Calculated properties

orthorhombic Hf2N4Zr in Cmcm, #63; r2SCANh; magnetic moment 0.00 Bohr magnetons per atom
monoclinic Ge11PtTa18 in C2, #5; r2SCAN; magnetic moment 0.00 Bohr magnetons per atom
orthorhombic Be2S3Zn in Cmc2_1, #36; r2SCAN+rVV10; magnetic moment 0.00 Bohr magnetons per atom
orthorhombic Ca2Ni7P4 in Pmn2_1, #31; r2SCAN; magnetic moment 0.00 Bohr magnetons per atom
tetragonal LiSbZr in P4/nmm, #129; r2SCAN+rVV10; magnetic moment 0.00 Bohr magnetons per atom
ilmenite sodium niobate; HSE06; magnetic moment 0.00 Bohr magnetons per atom
cubic Ba2O6OsZn in Fm-3m, #225; r2SCAN; magnetic moment 0.20 Bohr magnetons per atom
Ca24BiCo5O36 in P-3; r2SCAN+U (remark: the magnetic order is undecided); magnetic moment 0.00 Bohr magnetons per atom
trigonal Ba3N8O6P6 in P-3, #147; r2SCAN; magnetic moment 0.00 Bohr magnetons per atom
orthorhombic Co2Hf3In3 in Cmcm, #63; r2SCAN (remark: the magnetic order is undecided); magnetic moment 0.00 Bohr magnetons per atom
monoclinic Ga2N4Sr3 in C2/c, #15; r2SCAN; magnetic moment 0.00 Bohr magnetons per atom
orthorhombic Ba2F5 in Ibam, #72; r2SCAN+rVV10 (remark: the magnetic order is undecided); magnetic moment 0.14 Bohr magnetons per atom
CsCl-type AlOs; r2SCAN-L; magnetic moment 0.00 Bohr magnetons per atom
rhombohedral BiLi5 in R-3m, #166; r2SCAN; magnetic moment 0.00 Bohr magnetons per atom
monoclinic O4OsRb4 in C2/m, #12; r2SCAN; magnetic moment 0.00 Bohr magnetons per atom
cubic lithium zinc phosphide in F-43m, #216; r2SCAN+rVV10; magnetic moment 0.00 Bohr magnetons per atom
Ti2TaAlC2 in P63/mmc; r2SCAN; magnetic moment 0.00 Bohr magnetons per atom
orthorhombic ordered K0.5Na0.5BiTi2O6 in Amm2, #38; r2SCAN; magnetic moment 0.00 Bohr magnetons per atom
triclinic CaCd7S8Se8Zn8 in P1, #1; r2SCAN; magnetic moment 0.00 Bohr magnetons per atom
ZrNi3Ga2 in P-3m1; r2SCAN; magnetic moment 0.00 Bohr magnetons per atom
Ge2Sb2S5 in P-3m1; r2SCAN+D4; magnetic moment 0.00 Bohr magnetons per atom
orthorhombic RuSc3Si3 in Pnma, #62; r2SCAN+rVV10; magnetic moment 0.00 Bohr magnetons per atom
orthorhombic ErRbTe3Zn in Cmcm, #63; r2SCAN+rVV10 (remark: 4f moments left out); magnetic moment 0.00 Bohr magnetons per atom
CuAu-ordered GaAs0.5P0.5 in P-4m2, #115; HSE06; magnetic moment 0.00 Bohr magnetons per atom